one Cd atom on a free-standing 1H-MoSe2 sheet missing one complete MoSe_6 trigonal prism, where it lands by r2SCAN+rVV10 (remark: this method missed its lab check) => perpendicular distance from the mid-plane of the sheet 0.00 Å